Computed values

According to ωB97M-V//ωB97X-D3(BJ), the gas-phase unimolecular decomposition of the N2H cation to N2 + H⁺ (parent molecule: diazenyl radical) (remark: not checked against measurements) has a 0 K dissociation energy of 4.89 eV.
At the ωB97M-V//ωB97X-D3(BJ) level, the gas-phase dissociation In(OMe)3⁺ → In(OMe)2 + OCH3⁺ (rearranged) (remark: not checked against measurements) shows a 0 K dissociation energy of 1.04 eV.
At the ωB97M-V//ωB97X-D3(BJ) level, the gas-phase dissociation SiMeBr3⁻ → SiBr3⁻ + CH3 (remark: not checked against measurements) shows a 0 K dissociation energy of 1.43 eV.
According to ωB97M-V//ωB97X-D3(BJ), the gas-phase fragmentation of precursor ion Ru(CO)2(N2)⁺ to product ion Ru(CO)(N2)⁺ and neutral CO (remark: not checked against measurements; unsure, as CCSD(T) disagrees) has a 0 K dissociation energy of 1.78 eV.
At the ωB97M-V//ωB97X-D3(BJ) level, the gas-phase unimolecular decomposition of the LaHCl2 cation to LaHCl + Cl⁺ (remark: not checked against measurements) shows a 0 K dissociation energy of 9.60 eV.
At the ωB97M-V//ωB97X-D3(BJ) level, the gas-phase dissociation Y(EtCp)3⁺ → Y(EtCp)2⁺ (rearranged) + EtCp (remark: not checked against measurements) shows a 0 K dissociation energy of 1.50 eV.
At the ωB97M-V//ωB97X-D3(BJ) level, the gas-phase dissociation GeMe3(SMe)⁺ → GeMe3 + SMe⁺ (remark: not checked against measurements) shows a 0 K dissociation energy of 4.40 eV.
According to ωB97M-V//ωB97X-D3(BJ), the gas-phase dissociation SnH(NMe2)⁻ → SnH⁻ + NMe2 (remark: not checked against measurements) has a 0 K dissociation energy of 2.16 eV.
According to ωB97M-V//ωB97X-D3(BJ), the gas-phase dissociation SiH2(OMe)⁻ → SiH2 + OCH3⁻ (remark: not checked against measurements) has a 0 K dissociation energy of 3.47 eV.
At the ωB97M-V//ωB97X-D3(BJ) level, the gas-phase dissociation TaF2(NH2)⁻ → TaF(NH2)⁻ + F (remark: not checked against measurements; a ground state's spin is unsure) shows a 0 K dissociation energy of 6.35 eV.
At the ωB97M-V//ωB97X-D3(BJ) level, the gas-phase reaction SiF3⁻ → SiF2 + F⁻ (remark: not checked against measurements) shows a 0 K dissociation energy of 3.48 eV.
According to ωB97M-V//ωB97X-D3(BJ), the gas-phase dissociation P(OMe)2⁻ → P(OMe) + OCH3⁻ (remark: not checked against measurements) has a 0 K dissociation energy of 2.75 eV.
According to ωB97M-V//ωB97X-D3(BJ), the gas-phase dissociation Ir(MeCp)(C2H4)2⁺ → Ir(C2H4)2 + MeCp⁺ (remark: not checked against measurements; a ground state's spin is unsure) has a 0 K dissociation energy of 4.88 eV.
At the ωB97M-V//ωB97X-D3(BJ) level, the gas-phase dissociation Al(tBu)Cl2⁻ → AlCl2 + tBu⁻ (remark: not checked against measurements) shows a 0 K dissociation energy of 4.08 eV.
At the ωB97M-V//ωB97X-D3(BJ) level, the gas-phase dissociation Ru(dmae)⁻ → Ru + dmae⁻ (dmae: 2-dimethylaminoethoxo) (remark: not checked against measurements; an atom's spin-orbit lowering may be too small) shows a 0 K dissociation energy of 2.06 eV.
At the ωB97M-V//ωB97X-D3(BJ) level, the PH3⁺ + W dissociation channel of gaseous W(PH3)⁺ (remark: not checked against measurements; includes a large, rough spin-orbit shift; a ground state's spin is unsure) shows a 0 K dissociation energy of 4.58 eV.
At the ωB97M-V//ωB97X-D3(BJ) level, the gas-phase unimolecular decomposition of the SiF2Cl2 cation to SiFCl2 + F⁺ (remark: not checked against measurements) shows a 0 K dissociation energy of 12.27 eV.
At the ωB97M-V//ωB97X-D3(BJ) level, the dissociation of IrI(CO)⁻ into Ir(CO)⁻ and I in the gas phase (remark: not checked against measurements; unsure, as CCSD(T) disagrees) shows a 0 K dissociation energy of 4.66 eV.
According to ωB97M-V//ωB97X-D3(BJ), the gas-phase unimolecular decomposition of the IrOCl2 cation to IrCl2 + O⁺ (remark: not checked against measurements) has a 0 K dissociation energy of 7.97 eV.
At the ωB97M-V//ωB97X-D3(BJ) level, the gas-phase reaction IrBr4⁻ → IrBr3 + Br⁻ (remark: not checked against measurements) shows a 0 K dissociation energy of 3.02 eV.
According to ωB97M-V//ωB97X-D3(BJ), the dissociation of CaH⁺ into Ca and H⁺ in the gas phase (remark: not checked against measurements) has a 0 K dissociation energy of 9.59 eV.
At the ωB97M-V//ωB97X-D3(BJ) level, the gas-phase unimolecular decomposition of the CClBr cation to CBr + Cl⁺ (remark: not checked against measurements) shows a 0 K dissociation energy of 7.44 eV.
According to ωB97M-V//ωB97X-D3(BJ), the gas-phase dissociation InF3(SMe2)⁺ (in loosely held pieces) → InF2(SMe2)⁺ + F (remark: not checked against measurements) has a 0 K dissociation energy of 2.57 eV.
At the ωB97M-V//ωB97X-D3(BJ) level, the gas-phase dissociation SnMe(OH)2⁺ → SnMe(OH)⁺ + OH (remark: not checked against measurements) shows a 0 K dissociation energy of 3.42 eV.
According to ωB97M-V//ωB97X-D3(BJ), the gas-phase dissociation SO(OH)⁺ → S(OH)⁺ + O (remark: not checked against measurements) has a 0 K dissociation energy of 5.63 eV.
At the ωB97M-V//ωB97X-D3(BJ) level, the gas-phase dissociation ZrCl(NMe2)2⁻ → ZrCl(NMe2)⁻ + NMe2 (remark: not checked against measurements) shows a 0 K dissociation energy of 3.51 eV.
At the ωB97M-V//ωB97X-D3(BJ) level, the gas-phase dissociation BMeF⁺ → BMe + F⁺ (remark: not checked against measurements) shows a 0 K dissociation energy of 16.54 eV.
At the ωB97M-V//ωB97X-D3(BJ) level, the Si⁺ + SiH3 dissociation channel of gaseous Si(SiH3)⁺ (remark: not checked against measurements) shows a 0 K dissociation energy of 2.95 eV.
At the ωB97M-V//ωB97X-D3(BJ) level, the gas-phase reaction MoF3⁻ → MoF2 + F⁻ (remark: not checked against measurements; a ground state's spin is unsure) shows a 0 K dissociation energy of 3.30 eV.
According to ωB97M-V//ωB97X-D3(BJ), the gas-phase dissociation Ir(acac)(C2H4)⁻ → Ir(C2H4) + acac⁻ (acac: acetylacetonato) (remark: not checked against measurements) has a 0 K dissociation energy of 2.19 eV.
According to ωB97M-V//ωB97X-D3(BJ), the gas-phase dissociation SiH2(NHtBu)2⁺ → SiH(NHtBu)2⁺ + H (remark: not checked against measurements) has a 0 K dissociation energy of 1.15 eV.
According to ωB97M-V//ωB97X-D3(BJ), the gas-phase dissociation Cu(acac)(NCMe)⁺ → Cu(NCMe)⁺ + acac (NCMe: acetonitrile, acac: acetylacetonato) (remark: not checked against measurements; the double hybrid and the other functionals disagree) has a 0 K dissociation energy of 3.02 eV.